Simulation summary

a freestanding Hf0.5Zr0.5O2 membrane with (100) faces and 6 cation layers, derived from the polar oIII polymorph (Pca2_1) (c-axis polarization, alternating hafnium and zirconium planes, H2O uptake of 2 per 26 Å² per side) was studied in r2SCAN on r2SCAN+rVV10 geometries (remark: not checked against measurements; sensitive to the arrangement of H), where its vacuum level of the positively polarized surface relative to the negatively polarized surface equals -0.36 eV.
The band of the symmetric Rh-C stretch of CH2 bonded to C and two Rh (mixed with the skeletal bend at CH2 bonded to C and two Rh; skeletal bend at Rh bonded to C and 9 Rh; one mode per cell) at the reacting site before the step Et* + H* → C2H6 (earlier: C2H6 dissociates at a bond to H) on pristine Rh(111) (1.0 nm² surface cell) was studied in rev-vdW-DF2 (remark: such values missed their lab check in r2SCAN+rVV10), where its harmonic normal-mode frequency equals 406 cm-1.
Within HSE06-D3//r2SCAN+rVV10, α-cristobalite SiO2(101) with 4.9 F per nm² and adsorbed N2 (molecularly adsorbed at 0.61 per nm²) (remark: not checked against measurements) is found to have an energy of adsorption, negative when adsorption is favorable of -0.15 eV.
Zn incorporated on the Sn sublattice in rutile O2Sn in #136 (N↑ − N↓ equivalent to 3 μB at q = +1 and 2 μB at q = 0) was studied in HISS (remark: the same atoms are lower as another defect; such values missed their lab check), where its luminescence band width at 0 K for capture of an electron by the defect with charge +1 equals 0.52 eV.
An In atom (bonded to 5 O; 3.90 Å from the defect) at an O vacancy holding two H (charge 0; as two H on metals; the missing O was bonded to 2 In and 2 Zn; nearest metals Zn at 1.8 Å, In at 2.2 Å, In at 2.4 Å, Zn at 2.6 Å and Ga at 3.3 Å) in amorphous In-Ga-Zn-O (In:Ga:Zn = 1:1:2) was studied in HSE06 on r2SCAN geometries (remark: such values missed their lab check, which had only other elements; a learned potential made the glass), where its ¹¹⁵In nuclear quadrupole coupling constant (C_Q) equals -226 MHz.
Vacancy-assisted Y migration in NNb in #187 (on the Nb sublattice, in a pair with one Nb vacancy) was studied in r2SCAN meta-GGA (remark: not checked against measurements), where its vacancy–solute binding energy, positive for attraction equals 0.82 eV.
Within rev-vdW-DF2, the band of the symmetric C-H stretch of CH3 bonded to Si (one mode per cell) at the reacting site after the step SiH3CH3(g) → SiH2CH3* + H* (at neighbouring atoms of two dimers in one row (bare Si and bare Ge)) on clean (2 × 1) Si(001) surface (2.4 nm² surface cell) (remark: not checked against measurements; the product may have lower forms) is found to have an absolute IR intensity A per cell (E-field perpendicular to the surface) of 0.1 km/mol.
the reaction WF6(g) + 3 H2O(g) → W(cr) + 3/2 O2(g) + 6 HF(g) was studied in ωB97M-V with measured sublimation enthalpies (remark: this method missed its lab check), where its enthalpy change of the reaction at 298 K equals 9.22 eV.
Within r2SCAN meta-GGA, the Os interstitial in Si2Ti in #70 is found to have a Bader charge on Os of -2.76 e, an Os site moment, m(Os) of 0 μB, a defect relaxation volume of 27.4 Å^3, a nearest Os–Si separation of 2.23 Å and a nearest Os–Ti separation of 2.58 Å.
Within r2SCAN+rVV10, vacancy-compensated Ga-doped Zn0.67Mg0.33O in the layered hexagonal phase, kept flat, with 8.33% Ga and 4.17% vacancies per cation site (zero stress, one Zn26Mg16Ga4O48 special quasirandom structure (SQS)) is found to have an effective coordination number of oxygen of 4.4 and an average length of bonds to O of 2.013 Å.
Cleavage along the (111) plane of Ga2O3 in #12 (β-Ga2O3 structure, b < c < a, β = 104°, cleaved between atomic layers 1.16 Å apart, both surfaces O-terminated) was studied in r2SCAN+rVV10 on r2SCAN geometries (remark: not checked against measurements; a lower structure may be missing), where its relaxed work of separation W_sep in the 1×1 surface cell (both surfaces combined) equals 3.49 J m⁻².
Within LAK on r2SCAN geometries, an O atom (bonded to 4 In; 3.04 Å from the defect) at an O vacancy (charge 0; the missing O was bonded to 3 In; nearest metals In at 1.8 Å, In at 1.9 Å, In at 2.4 Å, Zn at 3.0 Å and In at 3.8 Å) in amorphous indium-zinc oxide (5:1 In:Zn) (remark: such values missed their lab check; a learned potential made the glass) is found to have a ¹⁷O NMR quadrupolar coupling parameter C_Q of -1.91 MHz.
Tc incorporated on the Al sublattice in sapphire (Al2O3) (charge 0, spin 1, about C1 symmetry, nucleus: Tc with 6 O at 2.00 to 2.06 Å, part of the defect and with the most spin) was studied in r2SCAN on HSE06 geometries (remark: not checked against measurements), where its ⁹⁹Tc nuclear quadrupole coupling constant (NQCC), eQV_zz/h equals -55.9 MHz.
Within r2SCAN+rVV10, a freestanding ZrO2 membrane with (211) faces and 5 cation layers, derived from the antipolar orthorhombic Pbca polymorph (4 oxygen per 91 Å² of each face exchanged for 2 fluorine apiece, indices for lattice parameters 10.1, 5.3 and 5.1 Å) (remark: not checked against measurements) is found to have a mean cation–anion bond length in cation layer 1 (numbered from the surface, average of the two faces) of 2.126 Å, a mean cation–anion bond length in cation layer 2 (numbered from the surface, average of the two faces) of 2.152 Å and a mean cation–anion bond length in cation layer 3 (numbered from the surface, average of the two faces) of 2.151 Å.
Within PBEsol ΔSCF on r2SCAN+rVV10 geometries, a Mo atom (in ClMoO2; bonded to 2 O and Cl, and to 2 O of the surface) of reacted MoO2Cl2 (split into ClMoO2 (on O and Y) and Cl (on Y)) on hydroxylated bixbyite Y2O3(111), with 3.1 bridging OH per nm² (coverage 0.52 per nm²) (remark: not checked against measurements; other products may be lower; less sure, as electrons probably drifted into a level that the hole pulls down; less sure for a transition metal in a compound) is found to have a binding-energy shift ΔEB of the Mo 3d5/2 level from that of Mo bound to 2 O and 2 Cl in gaseous MoO2Cl2 of -3.58 eV.
H_i near the nitrided SiO2/4H-SiC(11-20) interface (z = 2.1 Å into a-SiO2 (z = 0 at interface 1), nearest bonded atoms 1 N at q = +1 and 1 Si at q = -1) was studied in HSE06 hybrid DFT (remark: one site in one model; one charge is only metastable; its rebonding leaves an atom further out short of a bond; its depth differs with its charge; this method missed its lab check; includes rebonding), where its ΔQ = (Σ mi ΔR_i²)^½ between charge states +1 and 0 equals 8.7 amu^½ Å.